{"compound": "orthorhombic titanium monosilicide (TiSi)", "space_group": "Pnma", "system": "W-on-Si substitution (W(Si))", "method": "DFT-r2SCAN", "q_Bader(W) [e]": -1.00, "magnetic moment on the W atom [Bohr magnetons]": 0, "relaxation volume [Å3]": 8.0, "d_min(W-Ti) [Å]": 2.52, "d_min(W-Si) [Å]": 2.53}
{"compound": "bare W(110)", "system": "surface W atom (bonded to 10 W, and to 2 C and Ru of the adsorbate; level with the adsorbate-free surface's top heavy atom; one of 2 alike) beside intact adsorbed (benzene)(1,3-cyclohexadiene)ruthenium, coverage 0.88 per nm²", "method": "r2SCAN on r2SCAN+rVV10 geometries", "remark": "partly dissociated, with a bond stretched by over 18%", "Bader charge on W in the ground state [e]": 0.34, "net Bader charge of the core-ionized tungsten atom, core-hole charge included [e]": -0.27, "spread of the W 4f7/2 initial-state shifts across like atoms (highest minus lowest) [eV]": 0.14}
{"compound": "AlN(10-10), with one OH on each top Al and one H on each top N", "system": "W atom (in F5W; bonded to 5 F, and to O of the surface) of the adsorbed product of the step O-H* + WF6 → O-WF5* + HF, coverage 1.08 per nm²", "method": "r2SCAN on r2SCAN+rVV10 geometries", "remark": "the surface is metastable, as it has a lower form; the product may have lower forms; less sure, as electrons probably drifted into a level that the hole pulls down", "net Bader charge of the core-ionized tungsten atom, core-hole charge included [e]": 3.21, "gain in QTAIM electron population of the adsorbate due to the core hole (exaggerates the charge transfer)": 0.47}
{"compound": "an extra W atom in amorphous Ta3N5", "system": "charge +3, mean over cells' lowest sites", "method": "DFT-r2SCAN", "remark": "a learned potential made the glass; charge or spin leaves the guest in some cells; an electronic state is unsure", "net atomic charge of W from Bader analysis [e]": 2.34, "total spin moment M_tot [Bohr magnetons]": 1}